DFT results

Formula; Space group; Case; Functional; Remark; Result
orthorhombic IrSi; Pnma; free-standing (101) slab, 0.83 nm thick,, 12 atomic layers thick, Ir surface and Si subsurface layers on each side, 0.21 Å apart before relaxation; PBEsol on rescaled r²SCAN geometries; this method missed its lab check on elements' work functions; work function 4.72 eV
θ-CuAl2(101), Al/Cu-terminated, covered by an atomic Si adlayer; -; 1.41 nm² surface supercell; rev-vdW-DF2; "the surface itself rearranges; lies above a mixture of thinner and denser layers in rev-vdW-DF2"; "work function at a coverage of 6.4 per nm² 4.71 eV; Δq_Bader per adsorbate (mean, negative for electron gain) at 6.4 nm⁻² -0.81 e; work function at a coverage of 8.5 per nm² 4.70 eV; Δq_Bader per adsorbate (mean, negative for electron gain) at 8.5 nm⁻² -0.61 e"
initially clean NbN(100) with 7.7 nm⁻² N exchanged for O; -; surface unit cell of 0.78 nm²; rev-vdW-DF2//r²SCAN+rVV10; a rebuilt layer, which a real surface needn't reach; "work function 3.87 eV; shift in work function (ΔΦ) caused by the surface modification 0.31 eV"
W(110), with half a layer of O in threefold hollows (2×1), after adsorbing 10.6 F per nm²; -; 1.13 nm² cell; rev-vdW-DF2//r²SCAN+rVV10; "a rebuilt layer, which a real surface needn't reach; r2SCAN+rVV10 missed its lab check on level shifts"; "work function 6.16 eV; shift in work function (ΔΦ) caused by the surface modification 0.89 eV"
OsAl; Pm-3m; free-standing 1.06 nm thick (110) film, 5 atomic layers; PBEsol on rescaled r²SCAN geometries; this method missed its lab check on elements' work functions; work function 4.98 eV
orthorhombic Ru2Si; Pnma; free-standing (100) slab, 0.7 nm thick,, 16 atomic layers thick, Ru surface and Si subsurface layers on each side, 0.18 Å apart before relaxation; PBEsol on rescaled r²SCAN geometries; this method missed its lab check on elements' work functions; work function 4.62 eV
orthorhombic ZrSi2; Cmcm; unsupported Ø 0.42 nm nanowire with [001] axial orientation, made, modeled as a periodic ZrSi2 cell of 3 atoms; r2SCAN; "this method missed its lab check on elements' work functions; magnetic here, unlike the bulk, perhaps spuriously"; work function 4.02 eV
cubic Al2Pt; Fm-3m; free-standing (110) slab, 1.25 nm thick,, thickness of 6 atomic planes; r2SCAN; this method missed its lab check on elements' work functions; work function 4.61 eV
tetragonal Mo2N; I41/amd; free-standing (100) slab, 0.21 nm thick,, number of atomic layers N = 1; r2SCAN; "this method missed its lab check on elements' work functions; magnetic here, unlike the bulk, perhaps spuriously"; work function 4.70 eV
adlayer of atomic Cu on Al/Cu-terminated η2-CuAl(001) (axes b < c < a); -; 1.23 nm² surface supercell; rev-vdW-DF2; lies above a mixture of thinner and denser layers in rev-vdW-DF2; "work function at a coverage of 2.4 per nm² 4.50 eV; Δq_Bader per adsorbate (mean, negative for electron gain) at 2.4 nm⁻² -0.65 e; work function at a coverage of 4.1 per nm² 4.63 eV; Δq_Bader per adsorbate (mean, negative for electron gain) at 4.1 nm⁻² -0.60 e; work function at a coverage of 10.6 per nm² 4.83 eV; Δq_Bader per adsorbate (mean, negative for electron gain) at 10.6 nm⁻² -0.41 e"
initially bare Ru(0001), after adsorbing 11.9 I per nm²; -; 0.76 nm² cell; RPBE//r²SCAN+rVV10; "a rebuilt layer, which a real surface needn't reach; r2SCAN+rVV10 missed its lab check on level shifts"; "work function 5.54 eV; shift in work function (ΔΦ) caused by the surface modification 0.75 eV"
orthorhombic RhSi; Pnma; free-standing (010) slab, 0.93 nm thick,, thickness of 6 atomic planes; RPBE on rescaled r²SCAN geometries; this method missed its lab check on elements' work functions; work function 4.64 eV
rearranged form of bare C54-TiSi2(001), after adsorbing 0.6 F per nm²; -; surface unit cell of 1.57 nm²; RPBE//r²SCAN+rVV10; a rebuilt layer, which a real surface needn't reach; "work function 4.34 eV; shift in work function (ΔΦ) caused by the surface modification 0.05 eV"
initially bare Pd(111), after adsorbing 5.1 Br per nm²; -; 0.79 nm² cell; RPBE//r²SCAN+rVV10; "its electronic state is in doubt; r2SCAN+rVV10 missed its lab check on level shifts; r2SCAN+rVV10's magnetism here may be an artefact"; "work function 5.08 eV; shift in work function (ΔΦ) caused by the surface modification 0.06 eV"
initially bare Nb(110), after adsorbing 6.5 S per nm²; -; 0.92 nm² cell; r²SCAN+rVV10; this method missed its lab check on level shifts; "work function 5.33 eV; shift in work function (ΔΦ) caused by the surface modification 0.64 eV"
cubic Ta; Im-3m; free-standing (111) slab, 2.96 nm thick,, thickness of 31 atomic planes; r2SCAN; "this method missed its lab check on elements' work functions; magnetic here, unlike the bulk, perhaps spuriously"; work function 3.88 eV